r2SCAN+U and HSE06 predicts that GaNi₂O₆Sb in R3 has a largest shear thickness coupling k2 of 4.1 %, a largest clamped film e31f of 0.62 C/m² and a largest harvesting figure of 3.9 GPa. DFT-r2SCAN gives O₆Pd₃Sr in Cmmm (remark: without LO-TO splitting) a highest zone-center phonon of 629 cm-1. DFT-r2SCAN predicts that Mg₂O₆SbV in R3 (evaluated at temperature T = 600 K) has a lattice thermal conductivity of 5.6 W/(m K), an isotopically pure lattice thermal conductivity of 5.6 W/(m K), a lattice thermal conductivity in 100 nm grains of 4.3 W/(m K), a lattice thermal diffusivity of 1.6 mm²/s, an isochoric heat capacity of 3.62 MJ/(m³ K) and a heat capacity weighted anharmonic linewidth percent of frequency of 2.8. r2SCAN + SOC predicts that electrons as charge carriers in AuNaO₈S₂ in P2₁/c (remark: The electrons are so heavy that they may hop rather than move in bands, which the calculation assumes) has a Seebeck coefficient at 900 K (doping 1e+18 per cm³) of -820 μV/K, a Seebeck coefficient at 900 K (doping 1e+19 per cm³) of -621 μV/K, a Seebeck coefficient at 900 K (doping 1e+20 per cm³) of -422 μV/K and a Seebeck coefficient at 900 K (doping 1e+21 per cm³) of -217 μV/K.